Simulation summary

compound  symmetry  theory  formation energy [eV per atom]
tetragonal Rb₄OI₂  I4/mmm, no. 139  r2SCAN+rVV10  -1.50